LDA predicts that nickel has a DOS within ~0.2 eV of EF of 1.604 states/eV per atom, an average electron speed at the Fermi level of 2.969 10⁵ m/s, a spin polarization near the Fermi level of -79.61 %, a Hill-averaged shear modulus GH of 112.9 GPa, an E_VRH of 295.7 GPa and an elastic stiffness constant C11 of 353.1 GPa. In the lab, Ni (Fm-3m) shows a shear modulus of 78 GPa (approximate value), a Young's modulus of 199.5 GPa (fcc) and a C11 of 250 GPa (298 K).
SevenNet-l3i5 (machine-learned potential) predicts that full-Heusler MnRu2Si (remark: not the ground state; without LO-TO splitting) has an ω_max(Γ) of 301 cm-1.
PET-OMat-S (machine-learned potential) gives ThCr2Si2 (I4/mmm) (+3% biaxial strain in the (001) plane) an E_strained − E_unstrained of 12.55 meV per atom and a mean in-plane stress σ∥ (positive = tensile) of 3.901 GPa.
PBEsol gives ZnCd2WN4 (Pc) (-0.75% biaxial strain in the (001) plane) a me* of 0.75 m0.
PBEsol predicts that Mg3Zn3Al4N8 (C2) (-3% uniaxial strain along [010]) has a me* of 0.23 m0.
PBEsol gives LaY3O6 (Cm) a computed energy band gap of 4.00 eV.
PET-OMat-S+D3(BJ) (machine-learned potential) gives MoWS4 (P-6m2) (+1% biaxial strain in the (0001) plane) (remark: without LO-TO splitting) an ω_max(Γ) of 457 cm-1.
LDA predicts that zirconium ditelluride (Pa-3) has an atomic volume of 28.9 Å³/atom.
MACE-MPA-0+D3(BJ) (machine-learned potential) predicts that Mg3CdZn2S6 (P3m1) has an elastic stiffness constant C44 of 14.80 GPa, a νH of 0.364, a polycrystalline longitudinal sound velocity of 5.299 km/s, a speed of sound (shear waves, polycrystal) of 2.447 km/s and a Debye temperature ΘD from the average sound velocity of 293.5 K.
r2SCAN+rVV10 predicts that MgNiO2 (C2/m) (+1.5% biaxial strain in the (001) plane) has a net magnetic moment μ of 0.50 μB/atom.
LDA gives Cu5NiSn2 (Amm2) a formation energy from the elements of -0.02 eV/atom.
r²SCAN gives a sheet of PbBr2 a lowest optical-branch frequency at the BZ center (negative for an imaginary mode) of 59.81 cm-1.